## CH3CHNCH3 surface species on a NiAl(100) slab with aluminum termination
detailed balance with unit sticking on rev-vdW-DF2 results
remark: this method missed its lab check on binding energies
log10 of the thermal desorption rate constant k_des in s⁻¹ at 200 °C: -7.3
log10 of the thermal desorption rate constant k_des in s⁻¹ at 300 °C: -2.9
log10 of the thermal desorption rate constant k_des in s⁻¹ at 400 °C: 0.2

## TiAlN2 [I41/amd], helium interstitial, another low site, He next to 1 Al and 2 N, 0.95 Å from the nearest ideal Al site
DFT (r2SCAN) results
remark: not checked against measurements
relative energy above the r2SCAN lowest-energy site, where He has 2 Ti, 4 N and 2 Al nearest neighbors, no ZPE: 0.01 eV

## extra C atom at an interstitial site near the amorphous HfO2/amorphous In3GaZn2O8 interface, 0.9 Å into the amorphous In3GaZn2O8 from interface 2, bonded to 3 O at charge +4, bonded to 1 In + 2 O at charge +2
hybrid DFT (HSE06) results
remark: one site in one model; one charge is only metastable; includes a wider rearrangement of the stack; not converged with the cell's size; its depth differs with its charge; this method missed its lab check
Fermi level above the amorphous In3GaZn2O8 VBM at which charge states +4 and +3 have equal formation energy: 4.39 eV
E_CBM(a-In3GaZn2O8) − ε(+4/+3): -2.13 eV
Fermi level above the amorphous HfO2 VBM at which charge states +4 and +3 have equal formation energy: 4.39 eV
E_CBM(a-HfO2) − ε(+4/+3): 1.17 eV

## gaseous LaBr2(NH2), name: amidodibromolanthanum
G0W0@ωB97X-D3(BJ)//ωB97X-D3(BJ) results
remark: not checked against measurements
binding energy of occupied level 7 counted down from the HOMO, degenerate levels counted once: 16.0 eV
binding energy of occupied level 8 counted down from the HOMO, degenerate levels counted once: 22.4 eV
binding energy of occupied level 9 counted down from the HOMO, degenerate levels counted once: 24.9 eV
binding energy of occupied level 10 counted down from the HOMO, degenerate levels counted once: 26.7 eV
binding energy of occupied level 11 counted down from the HOMO, degenerate levels counted once: 26.7 eV
binding energy of occupied level 12 counted down from the HOMO, degenerate levels counted once: 27.3 eV

## amorphous indium gallium zinc oxide with an atomic ratio of In:Ga:Zn = 1:2:1, O atom (bonded to 2 Ga and 1 Zn; 2.53 Å from the defect) at an O vacancy holding one H (charge -1; as H on metal; the missing O was bonded to 2 Ga and 1 Zn; nearest metals Ga at 1.4 Å, Ga at 2.1 Å, Zn at 2.6 Å, Ga at 2.9 Å and Ga at 3.1 Å)
DFT (r2SCAN) results
remark: not checked against measurements; a learned potential made the glass; it may ionize in a larger cell; metals trap two of the electrons, and in HSE06 such forms are almost never as stable as charge +1; without the cell's charged background, about 0.2 eV higher per unit of positive charge; with the core hole its sign may differ
initial-state contribution to the O 1s binding energy shift from the average over O atoms in the defect-free film: -0.20 eV
initial-state contribution to the O 1s binding energy shift, referenced to the same atom with no defect present: -0.29 eV

## gaseous AuBr3, name: gold tribromide
ωB97M-V//ωB97X-D3(BJ) results
EA_ad: 4.52 eV

## solid tungsten formation via WF6(g) + 3/2 N2H4(g) → W(s) + 3/2 N2(g) + 6 HF(g)
ωB97M-V with measured sublimation enthalpies results
remark: this method missed its lab check
ΔH(298 K) of reaction: 0.65 eV

## amorphous Ga-Zn-O with Ga:Zn = 5:1, O atom (bonded to 3 Ga; 3.88 Å from the defect) at an O vacancy holding one H (charge +1; as H on metal; the missing O was bonded to 2 Ga and 1 Zn; nearest metals Ga at 1.8 Å, Ga at 2.2 Å, Zn at 2.4 Å, Ga at 2.9 Å and Ga at 3.1 Å)
DFT (r2SCAN) results
remark: such values missed their lab check; a learned potential made the glass
C_Q(¹⁷O): 6.04 MHz
quadrupolar asymmetry parameter η_Q: 0.12